Computed values

compound & space group & system & theory & energy difference ΔE with respect to the unstrained lattice [meV per atom] & σ$_{uniaxial}$ (tensile > 0) [GPa] \\
\hline
rhombohedral Bi$_{2}$Sb$_{2}$Se$_{3}$Te$_{3}$ & R3m & [1-100] axis strained by +2%, remaining dimensions unchanged & PBE+D3(BJ) & 2.997 & 1.603 \\